| formula | case | functional | Si-C distance at the transition state (a bond that the reaction forms) [Å] | Cl-Si distance at the transition state (a bond that the reaction forms) [Å] | Si-Cl distance at the transition state (a bond that the reaction breaks) [Å] | lower bound on the transition state's imaginary frequency [cm-1] |
|---|---|---|---|---|---|---|
| 4H-SiC(000-1) with bilayer-height steps and H termination away from the reaction site | reaction SiCl4(g) → SiCl3* + Cl* (dissociative adsorption; SiCl3 goes to the C atom and Cl to the Si atom) at an atom of a step's edge and the lower terrace's nearest (bare Si and bare C), 2.62 nm² cell | r2SCAN+rVV10 | 4.00 | 2.40 | 2.17 | 69 |